First-principles data

Formula, Space group, System, Method, Remark, Result
SiO₂-covered 4H-SiC(11-20), -, Si atom (bonded to 3 C at 1.91 to 2.07 Å; 0.0 Å from the defect's centre; 0.6 Å into the 4H-SiC from the interface) at a Si dangling bond (backed by three C) (charge -1; 0.6 Å into the 4H-SiC from the interface) in a stack, PBEsol ΔSCF on HSE06 geometries, atoms' shifts narrowly missed their lab check; one small model of the interface; the frozen core made Si's shifts 12% too large in test molecules, core-level Si 2p binding-energy shift (relative to the same atom without the defect) -1.76 eV; initial-state part of the Si 2p shift (relative to the same atom without the defect) -1.35 eV; final-state (screening) part of the Si 2p shift (relative to the same atom without the defect) -0.41 eV
"β-Si₃N₄(0001) (NH₂: 6.0 nm⁻², NH: 6.0 nm⁻²)", -, "band of the antisymmetric C-H stretch of CH3 bonded to N (the 2nd highest in wavenumber of 3 such; one mode per cell) at the reacting site after the step N-H* + HfCp(NMe2)3 → N-Hf(C5H5)(NMe2)2* + HNMe2, 1.5 nm² cell", DFT-PBEsol, "not checked against measurements; the product may have lower forms; rough, from few k-points", "infrared intensity (per cell, summed over both in-plane directions) 29 km/mol"
gaseous FeCp(SiH3)(CO)⁻, -, "doublet, anion of: carbonyl(cyclopentadienyl)(silyl)iron", ωB97X-D3(BJ), -, Hirshfeld spin population on the silyl ligand -0.02; Hirshfeld spin population on the carbonyl ligand -0.10
the gas-phase dissociative electron attachment e⁻ + TiF4(NMe3) → TiF3(NMe3)⁻ + F, -, -, ωB97M-V//ωB97X-D3(BJ), not checked against measurements; a ground state's spin is unsure; spin-contaminated, thermochemical threshold energy at 0 K 5.28 eV
"loss of one H atom from adsorbed CH₂CCHC(CH₂)O to the Mo(110) surface, leaving CH₂C(O)CHCCH* and H*", -, -, rev-vdW-DF2, -, C-H distance in the transition state (breaking bond) 1.52 Å; magnitude of the transition state's imaginary frequency (rigid slab) 1064 cm-1; net Bader charge on the adsorbate in the transition state -2.06 e; zero-point correction to the forward barrier -0.14 eV
a-InGaZnO₄ model prepared by cooling at 270 K/ps, -, "O atom (of a hydroxyl; neighbours Zn at 1.97 Å (which has 5 O), In at 2.13 Å (6 O); H at 0.984 Å; 0.98 Å from the defect) at interstitial H (charge +1; as a hydroxyl; nearest metals Zn at 2.3 Å, In at 2.6 Å, Ga at 2.6 Å, Zn at 2.7 Å and In at 3.0 Å)", HSE06 ΔSCF on r2SCAN geometries, "a learned potential made the glass; without the cell's charged background, about 0.2 eV higher per unit of positive charge", core-level O 1s binding-energy shift (relative to its element's mean in the defect-free film) 0.33 eV
MoH2Cp adsorbed on Si-terminated Mo5Si3(110), -, -, RPBE//rev-vdW-DF2, the same calculation in rev-vdW-DF2 missed its lab check, "formation energy (against Mo(s), CH4(g) and H2(g)) 5.03 eV"
"Mo(NMe2)4 adsorbed on Ru(0001), with a quarter layer of O in hcp hollows (2×2)", -, "coverage 0.99 per nm², intact", vdW-DF2, "partly dissociated, with a bond stretched by over 18%", shortest bond from adsorbate Mo to surface Ru 2.59 Å
CaNi₂As₂, I4/mmm, r2SCAN structure, HSE06 + Boltzmann transport with a constant mean free path, the same calculation in r2SCAN missed its lab check, apparent carrier density from the size of the mean Hall coefficient at 295 K 7.35 ×10²² cm⁻³; Hall mobility at 295 K per nm of mean free path 0.689 cm²/(V s)
O interstitial in an amorphous Ga-Zn mixed oxide (Ga:Zn = 1:1 by moles of metal), -, "at a site where it rests at charge 0 as a peroxide ion, with O bonded to Ga at 1.98 Å, Zn at 2.15 Å, and O bonded to Ga at 1.92 Å, Zn at 1.98 Å, Zn at 2.15 Å", DFT-r2SCAN, "a learned potential made the glass; not checked against measurements, and a related check on crystals missed; a single hole may be bound too weakly; one site in one model", transition level below conduction band (0/-1) 1.00 eV; transition level below conduction band (-1/-2) 1.14 eV; transition level above valence band (0/-1) 0.77 eV; transition level above valence band (-1/-2) 0.62 eV
benzotriazole adsorbed on α-cristobalite SiO2(101) with 2.4 OSiMe3 and 2.4 OH per nm², -, "coverage 0.61 per nm², intact", r2SCAN+rVV10, "distant slab atoms move, so it may depend on the cell's size; one of several forms of this termination", "shortest hydrogen bond (O-H···N, from the surface's H to the acceptor) 1.75 Å; largest change in N-N bond length on adsorption -0.013 Å"
"loss of one F atom from adsorbed AlCl₃F to the Al/Rh-terminated RhAl(110) surface, leaving AlCl₃* and F*", -, -, rev-vdW-DF2, "this method missed its lab check; only an estimate, as no saddle converged", activation barrier from the adsorbed reactant 1.27 eV